Computed values

- the gas-phase silylation Ti(N(CH3)2)3Cp + SiH4 → Ti(N(CH3)2)2(SiH3)Cp + HN(CH3)2: ωB97X-D3(BJ) 298 K reaction entropy at 1 bar 29.5 J/(mol K), ZPE correction to ΔH_rxn 12.0 kJ/mol
- borophosphosilicate glass with a 3:2:14 molar ratio of boron to phosphorus to silicon (model composition Si28B6P4O75), one CO2 molecule, at rest in the lowest-energy site of one cell, centered 2.71 Å from the nearest atom of the pristine glass, shortest contact C–O 2.77 Å: r2SCAN+rVV10 (remark: the glass is a bond-switching model) guest harm. vib. freq. (7th highest, glass fixed) 100 1/cm, guest harm. vib. freq. (8th highest, glass fixed) 90 1/cm, guest harm. vib. freq. (9th highest, glass fixed) 80 1/cm
- isolated Be⁰–Fe⁰ atom pair, lowest state found, V(r)/(Z_1Z_2e²/4πε_0r): scalar-relativistic r2SCAN (remark: not checked against measurements) Coulomb screening function at an internuclear distance of 0.1 Å 0.505, Coulomb screening function at an internuclear distance of 0.125 Å 0.442, Coulomb screening function at an internuclear distance of 0.15 Å 0.389, Coulomb screening function at an internuclear distance of 0.2 Å 0.302, Coulomb screening function at an internuclear distance of 0.25 Å 0.233, Coulomb screening function at an internuclear distance of 0.3 Å 0.182
- gas-phase ligand-exchange reaction WOF4 + Si2H6 → WH(O)F3 + SiH3SiH2F: ωB97X-D3(BJ) W-H bond length in the first product (bond formed by the reaction) 1.71 Å, W-H Mayer BO (bond formed, product 1) 0.94, charge on W in the first product from Hirshfeld population analysis 0.90 e, distance between the newly bonded Si and F atoms in the second product 1.61 Å, BO_Mayer(Si–F) of the new bond in product 2 1.06, Hirshfeld charge q(Si) at the reaction site of product 2 0.33 e